Calculated properties

When single Ru atom on freestanding pristine monolayer 1H-WS2 (at the transition state for passing through) is calculated with r²SCAN+rVV10, the E_def of the sheet is 7.86 eV.
When an O atom (bonded to 2 In, 1 Ga and 1 Zn; 3.64 Å from the defect) at an O vacancy holding two H (charge +2; as one H on metal and a hydroxyl; the missing O was bonded to 1 In, 1 Ga and 1 Zn; nearest metals In at 2.0 Å, Ga at 2.0 Å, Zn at 2.5 Å, Zn at 2.9 Å and Ga at 2.9 Å) in a-InGaZnO4 cooled at a rate of 3 × 10¹² K/s is calculated with HSE06 on r²SCAN geometries (remark: such values missed their lab check; a learned potential made the glass; the sign means little, as η is near 1), the ¹⁷O NMR quadrupolar coupling parameter C_Q is -2.13 MHz.
When an In atom (bonded to 5 O; to 6 O without the defect; 2.42 Å from the defect) at an O vacancy (charge +2; the missing O was bonded to 2 In and 1 Zn; nearest metals In at 2.1 Å, In at 2.4 Å, Zn at 2.7 Å, Ga at 3.1 Å and Zn at 3.4 Å) in amorphous In-Ga-Zn oxide (In:Ga:Zn = 2:1:2) is calculated with LAK on r²SCAN geometries (remark: such values missed their lab check, which had only other elements; a learned potential made the glass), the ¹¹⁵In quadrupole coupling C_Q (eQV_zz/h) is -250 MHz.
When wurtzite GaN with In on 25% of the cation sites (stress-free, one quasi-random Ga36In12N48 cell) is calculated with DFT (r2SCAN) (remark: not checked against measurements), the κ⊥ (static, perpendicular to c, fixed strain) is 10.47 and the clamped static relative permittivity along the c axis is 11.64.
When the reaction O(surface) + Cl2(g) → 2 Cl(surface) + 1/2 O2(g) on TiO2 (anatase) (101) surface, clean before treatment, with O loss of 2.6 atoms/nm² compensated by 2 Cl per lost O (1.16 nm² cell) is calculated with RPBE//r²SCAN+rVV10 (remark: not checked against measurements), the average ΔE of reaction over the coverage range from zero to the present coverage is 0.20 eV.
When a surface Mo atom (bonded to O and 10 Mo, and to F of the adsorbate; 1.1 Å below the adsorbate-free surface's top heavy atom) beside intact adsorbed BF3 on p(2×1)-O/Mo(110) (0.5 ML, threefold hollow) (coverage 0.89 per nm²) is calculated with r²SCAN+rVV10, the bond distance R(Mo–O) is 2.21 Å, the d_min(Mo–Mo) is 2.55 Å, the maximum bond distance r_max(Mo–Mo) is 3.25 Å and the Mo–F bond length to the adsorbate is 2.22 Å.
When the adsorbed-state dissociation Co(CH3C(O)CHC(CH2)O)* → Co* + CH3C(O)CHC(CH2)O* on CoAl(110) terminated by both Al and Co is calculated with rev-vdW-DF2 (remark: this method puts whole depositions too far uphill; the program warned about an electronic state), the energy change of the surface reaction, each species adsorbed on its own is -0.03 eV.
We ran PBEsol on r²SCAN geometries on the coherent twin boundary on (111) in InAs (F-43m) (a rotation twin, under 3% compressive strain along the plane's normal, counting the work against that constant stress) (remark: not checked against measurements) and found that its planar fault energy is 19.3 mJ/m².
When the aqueous cleavage of the Si-O bond of Si(OH)3-OSiH3 (a cluster model of SiO2) by F⁻ (no further explicit waters, etchant at 1 mol/L, associative path) is calculated with ωB97M-V/SMD//B3LYP-D4 (remark: this method missed its lab check; the change with temperature is unreliable; with so few waters the separated reactants lie too high, so the etchant seems too reactive), the activation free energy at 80 °C (largest rise from the reactants or any earlier minimum) is 43.6 kJ/mol and the log10 of the Eyring rate constant per bond (s⁻¹) at 80 °C and 1 M etchant is 6.4.
We ran r²SCAN+rVV10 on a free-standing (100) film of 6 cation layers cut from monoclinic (P21/c) Hf0.5Zr0.5O2 (Hf and Zr in alternate planes, with 1 NH3 taken up on each face per 27 Å² cell) (remark: not checked against measurements) and found that its avg. cation Bader charge, cation layer no. 1 from surface, avg. of both faces is 2.58 e, its avg. cation Bader charge, cation layer no. 2 from surface, avg. of both faces is 2.65 e and its avg. cation Bader charge, cation layer no. 3 from surface, avg. of both faces is 2.66 e.
When gaseous Li(dmamp) (dmamp: 1-dimethylamino-2-methyl-2-propoxo) is calculated with PBE0-D3(BJ), the permanent dipole moment is 5.50 D, the energy of the highest occupied molecular orbital is -5.42 eV, the computed H-L gap is 4.78 eV, the zero-point energy (ZPE) is 525.4 kJ/mol, the standard entropy S° at 298 K is 412 J/(mol K) and the harmonic vibrational frequency of the most intense IR band is 2989 cm-1.
When an interstitial copper atom (Cu_i) in baddeleyite (ZrO2) is calculated with DD-RSH-CAM (remark: a further charge may be stable; a lower state may be missing; this method missed its lab check), the maximum stable charge state, q_max is 3 e and the q_min (lowest stable charge state) is -1 e.
We ran ωB97M-V/SMD//B3LYP-D4 on the transition state in the aqueous cleavage of the Sn-O bond of Sn(OH)3-OSn(OH)3 (a cluster model of SnO2) by acid hydrolysis with H3O⁺ (6 further explicit waters, etchant at 1 mol/L, hydrolysis; at this point: Sn-O breaks) and found that its Wiberg bond order between the central Sn and the leaving O is 0.03, its q_IAO(central Sn) is 2.00 e and its q_IAO(leaving O) is -0.86 e.
We ran PBE0-D3(BJ)/SMD//B3LYP-D4 on the aqueous-phase hydrolysis of the Ge-Si linkage by water in the GeHF2-SiH3 cluster representing SiGe (3 further explicit waters, in pure water, associative path) (remark: this method missed its lab check; ωB97M-V's barriers for Ge and SiGe are far above those from measured etch rates) and found that its activation free energy at 25 °C (largest rise from the reactants or any earlier minimum) is 157.6 kJ/mol and its decadic logarithm of the Eyring–Polanyi rate per bond in s⁻¹ at 25 °C in neat water is -14.8.
When Ta(NH2)Cl3* + HCl* formation from Ta(HCl)(NH2)Cl3* on the (10-11) plane of ε-TaN with a terminating N layer is calculated with harmonic transition-state theory on RPBE//rev-vdW-DF2 (remark: freeing the products takes more than this barrier; no saddle, and the path may rise further; a reactant or product has no intact minimum), the log10 of the rate constant of the forward reaction in s⁻¹ at 200 °C is 12.5, the log10 of the rate constant of the forward reaction in s⁻¹ at 300 °C is 12.5 and the log10 of the rate constant of the forward reaction in s⁻¹ at 400 °C is 12.5.
We ran r²SCAN ΔSCF on HSE06 geometries on a Ga atom (bonded to 4 O at 1.81 to 1.89 Å; 3.0 Å into the amorphous InGaZn4O7 from the interface) in a stack of amorphous Al2O3 on amorphous InGaZn4O7 (remark: atoms' shifts narrowly missed their lab check; one small model of the interface) and found that its EB − ⟨EB⟩ for Ga 2p (average taken inside the amorphous InGaZn4O7) is -0.28 eV.
When the reaction [C6H6N]* + Mo(cht)(CO)3 → [C6H6N]Mo(cht)(CO)2* + CO (Mo(cht)(CO)3 = tricarbonyl(cycloheptatriene)molybdenum) at a full inhibitor layer of aniline (bound by aniline + OH* → C6H6N* + H2O; 4.5 per nm²), less one molecule per cell, on amorphous Al2O3 with 7.2 OH/nm² (1.11 nm² cell) is calculated with rev-vdW-DF2//r²SCAN+rVV10 (remark: not checked against measurements; one patch of a glass that a learned potential made; the slab has a lower form), the ΔE_rxn (separated reactants → separated products) is 1.30 eV.
We ran r²SCAN+rVV10 on w-Ga0.75Sc0.25N with mutually compensating cation and nitrogen vacancies (4.17% and 4.17% of the respective sublattices) (stress-free, one quasi-random Ga34Sc12N46 cell) (remark: not checked against measurements) and found that its κ⊥ (static, perpendicular to c, fixed strain) is 11.68 and its clamped static relative permittivity along the c axis is 13.36.
When a scandium-for-silicon substitution (Sc_Si) in low quartz (SiO2) (in its lowest form at each charge) is calculated with hybrid DFT (HSE06) (remark: not checked against measurements), the min eig(Pij), elastic dipole tensor, q = -1, EF − E_VBM = 0 (positive for expansion) is 0.3 eV, the intermediate principal component of the defect elastic dipole in charge state -1, Fermi energy at the valence-band maximum, positive for a defect that expands the host is 4.0 eV and the largest principal value of the elastic dipole tensor in charge state -1 with the Fermi level at the VBM (positive for lattice expansion) is 9.9 eV.
When Br-covered Cu(110) at a coverage of 11.2 Br atoms/nm², starting from the clean surface (0.72 nm² cell) is calculated with rev-vdW-DF2//r²SCAN+rVV10 (remark: a rebuilt layer, which a real surface needn't reach; r2SCAN+rVV10 missed its lab check on level shifts), the vacuum level relative to the Fermi level is 5.97 eV and the work function change upon surface modification is 1.25 eV.
We ran CCSD(T)//ωB97X-D3(BJ) on the gas-phase dissociative electron attachment e⁻ + GeH3(SH) → GeH3 + SH⁻ (remark: not checked against measurements) and found that its thermodynamic threshold (T = 0 K) is 1.04 eV.
When the gas-phase DEA pathway of TiO(OH) with TiO⁻ as the ionic fragment and OH as the neutral fragment is calculated with CCSD(T)//ωB97X-D3(BJ) (remark: not checked against measurements; some of this molecule's thresholds have a large triples correction), the thermodynamic threshold (T = 0 K) is 3.38 eV.
We ran harmonic transition-state theory on rev-vdW-DF2 on the reaction Ru(C2H5)Cp(CO)2* → Ru(CH3CH)Cp(CO)2* + H* on Ru(0001) precovered with 10.1 H per nm² (1.59 nm² cell) (remark: this method missed its lab check on clean surfaces' barriers; the search may have missed a lower arrangement of the layer; may be too fast, as any rise to the separated fragments isn't counted; further bonds break past the saddle) and found that its log10 of the rate constant of the forward reaction in s⁻¹ at 200 °C is 9.8, its log10 of the rate constant of the forward reaction in s⁻¹ at 300 °C is 10.2, its log10 of the rate constant of the forward reaction in s⁻¹ at 400 °C is 10.6 and its decadic logarithm of the reactive sticking coefficient at 300 °C in the absence of blocking by the layer is 0.0.
When an extra Ca atom in amorphous Si3N4 (charge 0, mean over cells) is calculated with DD-PBE0 on r²SCAN geometries (remark: not checked against measurements; a learned potential made the glass; the guest binds to a flaw of the glass in some cells; an electronic state is unsure; a lower path may be missing), the Em for migration 10 Å away from the lowest-energy site is 5.12 eV.
We ran DFT (r2SCAN) on HfO2 in the polar orthorhombic Pca2_1 structure with La replacing 6.25% of the cations and O vacancies on 1.56% (compensating) and 3.12% (uncompensated) of the O sites (stress-free, one quasi-random Hf30La2O61 cell, single domain, axis 1 the long one and 3 along the polarization as counted from fluorite) (remark: not checked against measurements) and found that its d33 is -2.5 pm/V, its d31 is -3.6 pm/V, its d32 is -1.9 pm/V, its d15 is -3.5 pm/V, its d24 is 6.4 pm/V and its effective piezoelectric coefficient d33,f of a clamped film along c is -4.11 pm/V.
We ran ωB97M-V//ωB97X-D3(BJ) on the gas-phase dissociative ionization e⁻ + MoSCl4 → MoSCl3⁺ + Cl + 2 e⁻ (remark: not checked against measurements) and found that its thermodynamic threshold (T = 0 K) is 10.35 eV.
When the surface reaction O2(ad) → 2 O(ad) on Ir(111) with coadsorbed CH2CHCH2 (1.9 nm⁻²) (1.03 nm² cell) is calculated with rev-vdW-DF2, the breaking O–O bond length in the transition state is 1.68 Å, the magnitude of the imaginary frequency at the transition state in the rigid-slab approximation is 367 cm-1, the net charge on the adsorbate at the saddle point (Bader partitioning) is -0.94 e and the ZPE(TS) − ZPE(reactant state) is -0.03 eV.
We ran PW6B95-D3(BJ)//ωB97X-D3(BJ) on the product complex of the gas-phase protolysis Hf(N(CH3)2)4 + HCl → Hf(N(CH3)2)3Cl + HN(CH3)2 (singlet) (remark: not checked against measurements) and found that its enthalpy relative to the separated reactants at 298 K is -182.4 kJ/mol.
When AlCl4 surface species on an Al3Ti(110) slab with aluminum termination is calculated with rev-vdW-DF2 (remark: this method missed its lab check; some starts fell apart, so it may be short-lived), the formation energy, ΔE_form, using solid Al, HCl gas and H2 gas as references is -6.17 eV.
When the gas-phase reaction Zn(OiPr)2 → ZnH(OiPr) + Me2CO is calculated with ωB97M(2)//PBE0-D3(BJ) (remark: not checked against measurements), the reaction enthalpy at 298 K is 72.6 kJ/mol.
When the splitting of a free WFCl3 molecule into neutral WCl3 and F fragments is calculated with r²SCAN-D4//ωB97X-D3(BJ) (remark: not checked against measurements), the bond dissociation energy at 0 K is 5.25 eV.
When P42/nmc tetragonal Hf0.5Zr0.5O2, Y on 12.5% of cation sites, compensating O vacancies on 3.12% of O sites (stress-free, one quasi-random Hf14Zr14Y4O62 cell) is calculated with DFT (PBEsol) (remark: the same calculation in r2SCAN+rVV10 missed its lab check), the E − E_Pca2_1 is -16.3 meV per formula unit.